First-principles data

Pm-3n Mo3Ga(110) on Pm-3m RuAl(110)
functional: r2SCAN+rVV10
work of interfacial separation: 5.05 J/m2
shortest nearest-neighbor distance across the interface: 2.43 Å
contact potential difference V_CPD: -1.07 eV

Fm-3m Au(100) on I-42d AgAlSe2(101), fit 4
functional: r2SCAN+rVV10 with HSE06 band edges
remark: this method failed a lab check: a barrier's change between two metals on one substrate
Schottky barrier to the conduction band: 1.08 eV
Schottky barrier to the valence band: 1.23 eV